First-principles data

When InGaAlSb3 (Cm) is calculated with GGA-PBEsol (remark: doubtful: the gap is so narrow that the bands may be inverted), the effective mass of electrons is 0.02 m_e.